Simulation summary

r2SCAN+U run on SrCo2(PO4)2 (P-1), (1-11) surface, ending in O over Co finished: surface relaxation Δz of the outer O atoms (relative to the slab center, outward positive) = 0.01 Å
hybrid DFT (HSE06) run on sodalite-type Mg4P6N12S, V_Mg finished: trap level Et − Ev (1-/2-) = 1.88 eV, trap depth Ec − Et (1-/2-) = 4.47 eV